Simulation summary

Q: What does r2SCAN on r2SCAN+rVV10 geometries give for Ta-substituted 2H-MoTe₂ (P63/mmc, 3.12% of Mo replaced, N_Ta = 4.1×10²⁰ cm⁻³) (bulk layered material, neutral dopants in a periodic supercell, r2SCAN+rVV10 lattice constants of the pristine host) (remark: the same calculation in HSE06 missed its lab check)?
A: The effect of spin-orbit interaction on the optical effective mass m*_opt (pure host, rigid bands, equal hole count) is -12 %.

Task: estimate the r2SCAN result for InAs (space group F-43m) doped with 2.8×10²⁰ cm⁻³ Mg occupying 1.56% of the In sublattice (ordered neutral dopants, lattice constants fixed at pristine r2SCAN+rVV10 values) (remark: the same calculation in HSE06 missed its lab check).
Answer: effect of spin-orbit interaction on the optical effective mass m*_opt (pure host, rigid bands, equal hole count) 21 %

Task: estimate the r2SCAN result for InAs (F-43m) with S on 6.25% of the As sites (1.1×10²¹ cm⁻³) (periodic array of neutral dopants, at the undoped r2SCAN+rVV10 lattice) (remark: the same calculation in HSE06 missed its lab check).
Answer: relative SOC correction to m_opt for the undoped host with rigid bands at the same electron concentration n 0.0 %

Task: estimate the r2SCAN result for P-doped Si₃Ge (P-4m2, 1.56% of Ge sites substituted, 1.9×10²⁰ cm⁻³) (chemically ordered alloy, periodic neutral impurities, r2SCAN lattice of the undoped host) (remark: the same calculation in HSE06 missed its lab check).
Answer: relative SOC correction to m_opt for the undoped host with rigid bands at the same electron concentration n 0.0 %

Task: estimate the r2SCAN result for germanium (space group Fd-3m) substitutionally doped with arsenic to 2.0×10²⁰ atoms/cm³ (0.463 atomic percent) (periodic array of neutral dopants, at the undoped r2SCAN lattice, conduction band edge taken at L) (remark: the same calculation in HSE06 missed its lab check).
Answer: relative SOC correction to m_opt for the undoped host with rigid bands at the same electron concentration n 0.0 %

Q: What does r2SCAN give for 4H-SiC (P63mc) at a substitutional P doping level of 7.6×10²⁰/cm³ (1.56% of C lattice sites) (periodic array of neutral dopants, site beside 4 Si (hexagonal), at the undoped r2SCAN lattice, site symmetry 3m) (remark: the same calculation in HSE06 missed its lab check; another form is close in energy, and other methods may prefer it)?
A: The relative SOC correction to m_opt for the undoped host with rigid bands at the same electron concentration n is 0.0 %.

Task: estimate the r2SCAN result for GaAs (space group F-43m) doped with 6.9×10²⁰ cm⁻³ Sn occupying 3.12% of the Ga sublattice (periodic arrangement of neutral dopant atoms, cell size and shape as in the undoped r2SCAN bulk) (remark: the same calculation in HSE06 missed its lab check).
Answer: relative SOC correction to m_opt for the undoped host with rigid bands at the same electron concentration n 0.0 %

Task: estimate the r2SCAN result for ZnO (P63mc) with Y on 2.78% of the Zn sites (1.2×10²¹ cm⁻³) (periodic array of neutral dopants, at the undoped r2SCAN lattice) (remark: the same calculation in HSE06 missed its lab check).
Answer: relative SOC correction to m_opt for the undoped host with rigid bands at the same electron concentration n 0.0 %

Task: estimate the r2SCAN result for GaAs (space group F-43m) doped with 8.1×10²⁰ cm⁻³ Mg occupying 3.7% of the Ga sublattice (periodic arrangement of neutral dopant atoms, cell size and shape as in the undoped r2SCAN bulk) (remark: the same calculation in HSE06 missed its lab check).
Answer: effect of spin-orbit interaction on the optical effective mass m*_opt (pure host, rigid bands, equal hole count) 23 %

Q: What does r2SCAN give for Zn-site-doped ZnO (P63mc, [Si]/([Si]+[Zn]) = 2.78%, N_Si = 1.2×10²¹ cm⁻³) (periodic arrangement of neutral dopant atoms, cell size and shape as in the undoped r2SCAN bulk) (remark: the same calculation in HSE06 missed its lab check)?
A: The relative SOC correction to m_opt for the undoped host with rigid bands at the same electron concentration n is 0.0 %.

Q: What does r2SCAN give for SiGe (space group F-43m) doped with 3.7×10²⁰ cm⁻³ Al occupying 1.56% of the Ge sublattice (chemically ordered alloy, periodic neutral impurities, r2SCAN lattice of the undoped host) (remark: the same calculation in HSE06 missed its lab check)?
A: The effect of spin-orbit interaction on the optical effective mass m*_opt (pure host, rigid bands, equal hole count) is 14 %.

Task: estimate the r2SCAN result for P-doped 4H-SiC (P6₃mc, 1.3×10²¹ cm⁻³, 2.78% of C sites substituted) (periodic array of neutral dopants, site beside 4 Si (hexagonal), at the undoped r2SCAN lattice, site symmetry 3m) (remark: the same calculation in HSE06 missed its lab check; another form is close in energy, and other methods may prefer it).
Answer: relative SOC correction to m_opt for the undoped host with rigid bands at the same electron concentration n 0.0 %